Q: What does Boltzmann equation in r2SCAN, with Cu's mass set to 107.9 give for 2H-CuAlO2 (space group P63/mmc) (temperature: 300, grain: 20, mass of: Cu, mass: 107.9)?
A: The Tr(κph)/3 at T = 300 K from the phonon Boltzmann equation at the r2SCAN level, with one atomic species assigned a different mass is 60.91 W/mK, the maximum directional κL at 300 K from the r2SCAN phonon Boltzmann transport equation with one element's mass modified is 72.66 W/mK, the smallest principal component of the lattice thermal conductivity tensor at 300 K from the Boltzmann transport equation with r²SCAN and a modified mass for one element is 55.04 W/mK, the ratio of maximum to minimum directional lattice thermal conductivity at 300 K from the Boltzmann transport equation with r2SCAN and an altered atomic mass for one element is 1.32, the r2SCAN BTE isotope-pure κph at T = 300 K, averaged over directions, with one element assigned a different mass is 62.20 W/mK and the mean relative phonon linewidth at 300 K (BTE, r2SCAN, one element's mass changed) is 1.43 %.